Simulation summary

compound, symmetry, case, method, CBM depth below vacuum [eV]
monoclinic ordered Ga₀.₇₅Al₀.₂₅P₀.₅As₀.₅, #8, "(010) surface plane, slab thickness = 6.0 Å", MS2, 4.93
rutile GeO₂, #136, "(001) surface plane, slab thickness = 8.7 Å", HSE06@PBE, 6.42